First-principles data

Q: What does r2SCAN+rVV10 give for a single Zn adatom on Mg(0001)?
A: The shortest interatomic distance to Mg at the top of the lowest hopping barrier is 2.65 angstrom, the perpendicular height at the transition state for the most favourable hop, referenced to the clean surface's highest atom is 1.76 angstrom and the unsigned Hirshfeld spin moment of the adatom in the transition state for the easiest hop is 0.00 Bohr magnetons.